## amorphous SiO2 with 1.4 free OH per nm², top Si atom (originally bonded to 4 O) carrying 1 acnac (the surface has 1 H on its O atoms; acnac = 4-iminopent-2-en-2-olate), 1.45 nm² cell
r²SCAN+rVV10 results
remark: a state may be metastable; one patch of a glass that a learned potential made; the site is in a strained three-membered ring; the surface is metastable, as it has a lower form
net Bader charge on the Si atom: 3.33 e
net Bader charge of all ligands: -0.78 e
Δz(Si), outward positive: -0.05 Å
shortest bond length between the Si atom and the surface: 1.68 Å
number of remaining Si–surface bonds: 2

## nitrogen on the oxygen site with added fluorine near the interface of a-Al$_2$O$_3$ on a-InGaZnO$_4$, in the amorphous InGaZnO$_4$, 2.5 Å away from interface 1
HSE06 results
remark: one site in one model; shallow levels aren't counted; includes a wider rearrangement of the stack
lowest-formation-energy charge state with the Fermi level at the valence band edge of amorphous InGaZnO$_4$: 2 e
stable charge state at the CBM of amorphous InGaZnO$_4$: -2 e

## amorphous In-Zn-O with In:Zn = 1:1, O atom (bonded to 2 In and 2 Zn; 3.64 Å from the defect) at an O vacancy holding two H (charge +2; as one H on metal and a hydroxyl; the missing O was bonded to 3 In and 1 Zn; nearest metals Zn at 1.9 Å, In at 2.2 Å, In at 2.2 Å, In at 2.7 Å and Zn at 3.3 Å)
r2SCAN results
remark: such values missed their lab check; a learned potential made the glass; the structure isn't a minimum in HSE06
C_Q(¹⁷O): -1.69 MHz
electric-field-gradient (EFG) asymmetry η: 0.50

## gas-phase dipolar dissociation e⁻ + Cr(CO)$_6$ → Cr(CO)$_5$⁻ + CO⁺ + e⁻
PBE0-D3(BJ)//ωB97X-D3(BJ) results
remark: not checked against measurements
thermodynamic threshold (T = 0 K): 13.64 eV

## α-aluminium oxide (R-3c), Al vacancy, most stable geometry for each charge state
HSEsol results
remark: the supercell may bias an open shell's anisotropy; not checked against measurements
slope of defect formation energy vs. (001) biaxial tensile strain, charge state -1, Fermi level at VBM: -146 meV/%
rate of change of the formation energy with uniaxial-stress tensile strain along [100], q = -1, Fermi energy at the valence band edge, lowest value over orientations: -64 meV/%
formation energy change per unit tensile strain under [100] uniaxial stress, highest value over orientations, q = -1, E$_F$ at the valence band maximum: -37 meV/%

## the gas-phase dissociative ionization e⁻ + RuI2(CO)3 → RuI2(CO)2⁺ + CO + 2 e⁻
B2GP-PLYP-D3(BJ)//ωB97X-D3(BJ) results
remark: not checked against measurements
thermodynamic threshold (T = 0 K): 9.67 eV

## amorphous InGaZnO4, O atom (bonded to 1 In, 1 Ga and 1 Zn; 3.05 Å from the defect) at interstitial H (charge -1; as H on metal; nearest metals Zn at 1.6 Å, Zn at 1.7 Å, Ga at 2.5 Å, Ga at 2.8 Å and In at 3.5 Å)
r2SCAN results
remark: such values missed their lab check; a learned potential made the glass; usually not the lowest form at this charge; includes a lasting rearrangement of the glass
C_Q(¹⁷O): 3.78 MHz
electric-field-gradient (EFG) asymmetry η: 0.18

## ruthenium metal (Fm-3m), coherent twin boundary with (111) as the twin plane, compressed by 3% perpendicular to the plane, with the work term for that constant stress included
RPBE on r²SCAN geometries results
remark: not checked against measurements
fault energy per unit area: -328 mJ/m²

## ferroelectric lithium metatantalate (R3c), Zr substituting for Ta
HSE06 results
remark: less sure for a partly filled d or f shell; the host's gap is unsure
ε(3+/1-) − E$_v$: 1.11 eV
E$_c$ − ε(3+/1-): 4.38 eV

## gas-phase dissociative electron attachment e⁻ + Zr(MeCp)2 → Zr(MeCp) + MeCp⁻
r²SCAN-D4//ωB97X-D3(BJ) results
remark: not checked against measurements; a ground state's spin is unsure
thermodynamic threshold (T = 0 K): 3.00 eV

## NH$_3$-promoted aqueous Si–Br hydrolysis in Si(SiH$_3$)$_3$–Br (a model cluster for Si after halogen etching), direct mechanism with no adduct intermediate, 3 additional explicit waters, etchant concentration 1 mol/L
PBE0-D3(BJ)/SMD//B3LYP-D4 results
remark: this method missed its lab check; no saddle was found, so a constrained structure stands in for it
ΔG(separated reactants → TS, 25 °C) for concerted Si–O formation, Si–Br cleavage and H transfer: 31.9 kJ/mol

## [1-210] symmetric tilt grain boundary with boundary plane (30-34) in hcp Re
r2SCAN results
remark: may depend on the cell's size
minimum Re-Re distance: 2.51 Å

## A15 V3Ir (Pm-3n), r2SCAN structure
r²SCAN + SOC + Boltzmann transport with a constant relaxation time results
remark: the same calculation in r2SCAN missed its lab check on Hall coefficients for a constant mean free path; the mean Hall coefficient's sign depends on the scattering that is assumed
low-field ordinary Hall constant at 295 K (positive if hole-like): 0.384 ×10⁻¹⁰ m³/C

## CH$_2$OH adsorbate on CoSi$_2$(111), Si-terminated
rev-vdW-DF2 results
remark: this method missed its lab check
formation energy referenced to gas-phase CH$_4$, H$_2$O and H$_2$: 1.14 eV

## SnCl$_2$ + HCOOH → Sn(HCOO)Cl + HCl TS (protolysis, gas phase), singlet PES
ωB97X-D3(BJ) results
Sn···Cl separation in the bond undergoing cleavage: 2.98 Å
Sn-Cl Mayer bond order (breaking bond): 0.27
H···O separation in the bond undergoing cleavage: 1.69 Å
H-O Mayer bond order (breaking bond): 0.06
r_Sn–O (forming bond): 2.14 Å
MBO(Sn···O) for the bond being formed: 0.70

## dication [Ga(NH$_3$)(OH)(H$_2$O)$_4$]²⁺ in water, singlet state, octahedral geometry
B3LYP-D4/C-PCM with 12 explicit outer waters results
average Ga–NH3 bond length: 2.061 Å
average Ga–O(hydroxide) bond length: 1.900 Å
mean Ga–O(H2O) bond length: 2.044 Å
number of H-bonds donated by the solute to the outer waters: 9
number of H-bonds accepted by the solute from the outer waters: 2

## Σ99 (771)[1-10] symmetric tilt grain boundary in rock-salt TiN
PBEsol + Landauer transport results
remark: the same calculation in r2SCAN missed its lab check on pure metals' clean boundaries; a lower structure may exist
area-specific resistance: 0.491 fΩ m²
mean electron reflectivity: 38.3 %
Landauer–Büttiker conductance per unit area: 0.7794 ×10¹⁵ S/m²

## pair of neutral Te and Ta atoms in vacuum, most stable electronic state found, E = 0 for the dissociated atoms
scalar-relativistic LDA results
remark: not checked against measurements; lacks spin-orbit coupling, which matters here
interatomic potential at 1.8 Å: 5.421 eV
interatomic potential at 2 Å: -1.665 eV
interatomic potential at 2.2 Å: -4.476 eV

## pair of neutral P and Sr atoms in vacuum, phosphorus projectile, strontium target at rest, energies in the laboratory system, classical scattering by the repulsive branch of the lowest state identified
scalar-relativistic r²SCAN results
remark: not checked against measurements
−(1/N)(dE/dx)_n at E = 135 eV: 210 eV Å²
−(1/N)(dE/dx)_n at E = 406 eV: 367 eV Å²
−(1/N)(dE/dx)_n at E = 1354 eV: 577 eV Å²
−(1/N)(dE/dx)_n at E = 4061 eV: 816 eV Å²

## diamond cubic Si (Fd-3m), Au on Si's site next to N on Si's site, charge 0, spin 1, about C3v symmetry, nucleus: Si with 4 Si at 2.35 to 2.36 Å, 7.7 Å from the atom with the most spin, mean of 6 alike
DD-PBE0 on HSE06 geometries results
remark: the ground state is unsure
site spin magnetisation (Voronoi-cell integration): 0.016 electrons

## free-standing (100) slab of tetragonal (P42/nmc) ZrO$_2$ with 8 cation layers, indexing cell 3.6 Å × 3.6 Å × 5.2 Å, HCl uptake of 1 per 37 Å² per side
r²SCAN+rVV10 results
remark: not checked against measurements
layer-averaged cation Bader charge (cation layer 1 from the surface, mean of top and bottom): 2.62 e
layer-averaged cation Bader charge (cation layer 2 from the surface, mean of top and bottom): 2.69 e
layer-averaged cation Bader charge (cation layer 3 from the surface, mean of top and bottom): 2.68 e
layer-averaged cation Bader charge (cation layer 4 from the surface, mean of top and bottom): 2.69 e

## one Re atom on free-standing pristine monolayer 1H-MoS2
r²SCAN+rVV10 results
remark: this method missed its lab check; the top is a crossing of two electronic states
E$_{TS}$ for penetration vs. bulk Re: 7.77 eV

## dissociative (e,2e) reaction of gas-phase InI$_3$ leading to neutral InI$_2$ and the I⁺ ion
ωB97M-V//ωB97X-D3(BJ) results
remark: not checked against measurements
thermodynamic threshold (T = 0 K): 12.82 eV

## a-HfO$_2$ with 6.7 F/nm², reaction Hf* + 4 F* + 4 Si(CH3)3(OCH3)(g) → Hf vacancy + Hf(OCH3)4(g) + 4 SiF(CH3)3(g) at a top Hf atom (originally bonded to 5 F and 1 O), 1.19 nm² supercell
HSE06-D3(BJ)//r²SCAN+rVV10 results
remark: r2SCAN+rVV10 missed its lab check on which materials etch; one patch of a glass that a learned potential made; the surface is metastable, as it has a lower form
energy change of the overall reaction per etched atom: 3.65 eV